Simulation summary

VAl₃₈N₃₉ (Cm, No. 8); DFT (r2SCAN) (remark: the magnetic order is undecided); total magnetic moment per atom 0.03 μ_B/atom
SrFeN2 (P-1); r²SCAN+rVV10; total magnetic moment per atom 0.00 μ_B/atom
Cr2Si (I4/mmm); revTPSS; total magnetic moment per atom 0.00 μ_B/atom
Ir₁₆Si₉ (Fm3̄m, No. 225); DFT-PBEsol; total magnetic moment per atom 0.00 μ_B/atom
Zr₅Ge₄ (P1, No. 1); DFT (r2SCAN); total magnetic moment per atom 0.00 μ_B/atom
barium bismuth titanate (BaBi₄Ti₄O₁₅) (Cc, No. 9); DFT (r2SCAN); total magnetic moment per atom 0.00 μ_B/atom
stannite-type CdCu₂SiTe₄; r²SCAN+rVV10; total magnetic moment per atom 0.00 μ_B/atom
MnCoPtSn (Pmmn); DFT (r2SCAN); total magnetic moment per atom 1.37 μ_B/atom
PdSr₄Se₃ (R3̄m, No. 166); DFT (r2SCAN); total magnetic moment per atom 0.00 μ_B/atom
Ba4Cd4Ge19 (I-43m); DFT (r2SCAN); total magnetic moment per atom 0.00 μ_B/atom
Mo₁₇O₂₄ (R3̄, No. 148); r²SCAN+U; total magnetic moment per atom 0.00 μ_B/atom
Al₃LiNa₃K₃Ge₂O₁₂ (P1, No. 1); DFT (r2SCAN); total magnetic moment per atom 0.00 μ_B/atom
SnGe₆As₂ (P3̄m1, No. 164); r²SCAN+rVV10; total magnetic moment per atom 0.00 μ_B/atom
Ca₄Sr₄Ba₄H₅F₁₉ (P3m1, No. 156); hybrid DFT (HSE06); total magnetic moment per atom 0.00 μ_B/atom
CsNaAl2Te2S2 (C2/c); r²SCAN+rVV10; total magnetic moment per atom 0.00 μ_B/atom
HgCa₈Ge₁₅O₄₀ (Cm, No. 8); r²SCANh; total magnetic moment per atom 0.00 μ_B/atom
Pt₄Ni₂Co₃ (C2/m, No. 12); DFT (r2SCAN); total magnetic moment per atom 1.01 μ_B/atom
Mg₂SiSe₄ (I4̄, No. 82); r²SCAN+rVV10; total magnetic moment per atom 0.00 μ_B/atom
Cs6Pb5InBr18 (P1); r²SCAN+rVV10; total magnetic moment per atom 0.00 μ_B/atom
AcLaN₂ (Pmn2₁, No. 31); r²SCAN+rVV10; total magnetic moment per atom 0.00 μ_B/atom
LiAgVO₄H (P2₁, No. 4); optB88-vdW; total magnetic moment per atom 0.00 μ_B/atom
silicon ditelluride (SiTe₂) (Fdd2, No. 43); r²SCAN+rVV10; total magnetic moment per atom 0.00 μ_B/atom
WP₆O₉ (P6₃/mmc, No. 194); DFT (r2SCAN); total magnetic moment per atom 0.00 μ_B/atom
antimony(III) telluride (Sb₂Te₃) (P3̄c1, No. 165); r²SCAN+rVV10; total magnetic moment per atom 0.00 μ_B/atom
Ni₉Co₂ (Cmcm, No. 63); DFT (r2SCAN); total magnetic moment per atom 0.94 μ_B/atom
Fe₃Hf₂Si (P6₃/mmc, No. 194); DFT (r2SCAN); total magnetic moment per atom 0.74 μ_B/atom
RuSrSi (P4/nmm, No. 129); r²SCAN+rVV10; total magnetic moment per atom 0.00 μ_B/atom
CuLa₃S₅ (Pnma, No. 62); DFT (r2SCAN); total magnetic moment per atom 0.00 μ_B/atom
GaCu₃Ni₆Si₂ (P3̄m1, No. 164); DFT (r2SCAN); total magnetic moment per atom 0.00 μ_B/atom
ReHf₁₅C₁₆ (Im3̄m, No. 229); DFT (r2SCAN); total magnetic moment per atom 0.00 μ_B/atom
Ga₂NaKO₄ (Pc, No. 7); hybrid DFT (HSE06); total magnetic moment per atom 0.00 μ_B/atom
stannite CdAg₂GeSe₄; HSEsol; total magnetic moment per atom 0.00 μ_B/atom